compound  symmetry  system  theory  remark  DOS within ~0.4 eV of EF [states/eV per atom]
MgPd6Zn5  Cmmm  neutral Mg-on-Zn antisite (site 3 of 3), 36-atom cell  PBEsol  -  0.241
TiIrZn2  F-43m  tantalum-on-titanium substitution (Ta_Ti), 1/8 substitution  PBEsol  -  0.628
Rh2PdSb  I4/mmm  -  PBEsol  -  0.945
Pt3TeSe5  Cm  -  vdW-DF-C09  -  0.283
Ba2CaPd3Bi4  P-4m2  neutral palladium antisite on the bismuth site (Pd_Bi) (site 2 of 3), supercell of 30 atoms  MGGAC  -  0.488
Zr5InPb3  P63/mcm  -  TM  -  0.694
PtNiCuAl  Pmmm  neutral interstitial hydrogen atom (H_i), supercell of 32 atoms  SOGGA11  -  0.283
TaIr  P4/mmm  neutral H interstitial, 32-atom cell  vdW-DF-cx  -  0.710
Ca2PtPd3Si4  P-4m2  neutral Pt-on-Pd antisite (5-fold site), 40-atom cell  PBEsol  -  0.459
ZrNb2CN2  P-3m1  hafnium-on-zirconium substitution (Hf_Zr), 1/4 substitution  optB86b-vdW  -  0.389
MgAgF4  P21/c  neutral fluorine vacancy (V_F) (3-fold site), supercell of 24 atoms  r2SCAN  doubtful: the average over energy may be far from the value at the Fermi level itself, and can even change the other way  0.339
CaAg5  F-43m  -  vdW-DF2  -  0.389